DFT results

AsP2O7 (P1)
functional: DFT-r2SCAN
average Bader charge of As: 2.54 e
average Bader charge of P: 3.88 e
average Bader charge of O: -1.47 e

AsSe (P212121)
functional: r2SCAN+rVV10
average Bader charge of As: 0.40 e
average Bader charge of Se: -0.40 e

Bi1 Pt6 Sn1 (No. 123)
functional: DFT-r2SCAN
average Bader charge of Pt: -0.38 e
average Bader charge of Sn: 1.27 e
average Bader charge of Bi: 1.02 e

B1 Mn3 O5 (No. 10)
functional: r2SCAN+U
average Bader charge of Mn: 1.64 e
average Bader charge of B: 2.41 e
average Bader charge of O: -1.46 e

Al1 Lu1 O3 (No. 194)
functional: DFT-r2SCAN
average Bader charge of Lu: 2.21 e
average Bader charge of Al: 2.57 e
average Bader charge of O: -1.59 e

Li1 Rb2 Sb2 Y1 (No. 72)
functional: r2SCAN+rVV10
average Bader charge of Rb: 0.73 e
average Bader charge of Li: 0.88 e
average Bader charge of Y: 1.63 e
average Bader charge of Sb: -1.99 e

Co1 Ru3 Y2 (No. 166)
functional: DFT-r2SCAN
average Bader charge of Y: 1.58 e
average Bader charge of Co: -0.37 e
average Bader charge of Ru: -0.93 e

Hf4GaGe7 (I-4m2)
functional: DFT-r2SCAN
average Bader charge of Hf: 1.48 e
average Bader charge of Ga: -0.23 e
average Bader charge of Ge: -0.81 e

In3 La8 Ru1 (No. 186)
functional: DFT-r2SCAN
average Bader charge of La: 0.96 e
average Bader charge of Ru: -2.16 e
average Bader charge of In: -1.84 e

Sr2Pt2In3 (C2/m)
functional: DFT-r2SCAN
average Bader charge of Sr: 1.35 e
average Bader charge of Pt: -1.47 e
average Bader charge of In: 0.08 e

Fe1 La6 S14 Sn2 (No. 143)
functional: DFT-r2SCAN
average Bader charge of La: 1.95 e
average Bader charge of Fe: 1.09 e
average Bader charge of Sn: 1.60 e
average Bader charge of S: -1.14 e

Au1 C2 Nb4 O1 (No. 187)
functional: DFT-r2SCAN
average Bader charge of Nb: 1.58 e
average Bader charge of Au: -1.06 e
average Bader charge of C: -1.93 e
average Bader charge of O: -1.39 e

C8H4CuN4NiS4 (No. 131)
functional: r2SCAN+rVV10
average Bader charge of Cu: 1.07 e
average Bader charge of Ni: 0.56 e
average Bader charge of C: 0.43 e
average Bader charge of N: -1.30 e
average Bader charge of H: 0.12 e
average Bader charge of S: -0.08 e

Al1 In2 Pd1 Rh2 Zr3 (No. 38)
functional: DFT-r2SCAN
average Bader charge of Zr: 1.58 e
average Bader charge of Rh: -1.96 e
average Bader charge of Pd: -1.79 e
average Bader charge of In: -0.17 e
average Bader charge of Al: 1.33 e

Al1 Pd1 Rh1 Zn1 (No. 99)
functional: DFT-r2SCAN
average Bader charge of Rh: -1.41 e
average Bader charge of Pd: -1.05 e
average Bader charge of Zn: 0.44 e
average Bader charge of Al: 2.03 e

TiNb2AuN (P4/mmm)
functional: DFT-r2SCAN
average Bader charge of Ti: 1.38 e
average Bader charge of Nb: 1.17 e
average Bader charge of Au: -1.80 e
average Bader charge of N: -1.92 e

NaCmTiO4 (P4/nmm)
functional: DFT-r2SCAN
average Bader charge of Na: 0.89 e
mean net atomic charge of curium from Bader analysis: 2.10 e
average Bader charge of Ti: 2.27 e
average Bader charge of O: -1.32 e

FeRhAs (P21/m)
functional: DFT-r2SCAN
average Bader charge of Fe: 0.43 e
average Bader charge of Rh: -0.11 e
average Bader charge of As: -0.32 e

C7H18Br2N4OPdS (P-1)
functional: r2SCAN+rVV10
average Bader charge of Br: -0.58 e

C26H30N4S4 (P-1)
functional: r2SCAN+rVV10
average Bader charge of C: 0.13 e
average Bader charge of H: 0.02 e
average Bader charge of N: -1.27 e
average Bader charge of S: 0.30 e

Co1 Ni1 Sc1 (No. 74)
functional: DFT-r2SCAN
average Bader charge of Sc: 1.49 e
average Bader charge of Co: -0.67 e
average Bader charge of Ni: -0.81 e

Bi3 Na1 O10 P2 (No. 1)
functional: DFT-r2SCAN
average Bader charge of Na: 0.89 e
average Bader charge of Bi: 2.05 e
average Bader charge of P: 3.86 e
average Bader charge of O: -1.48 e

Au4 Ga8 Si1 Sr1 (No. 99)
functional: DFT-r2SCAN
average Bader charge of Sr: 1.42 e
average Bader charge of Au: -1.18 e
average Bader charge of Ga: 0.46 e
average Bader charge of Si: -0.41 e

C5H4ClN2O2Rh (P21/c)
functional: r2SCAN+rVV10
average Bader charge of Rh: 0.68 e
average Bader charge of C: 0.62 e
average Bader charge of O: -1.19 e
average Bader charge of N: -0.82 e
average Bader charge of H: 0.22 e
average Bader charge of Cl: -0.63 e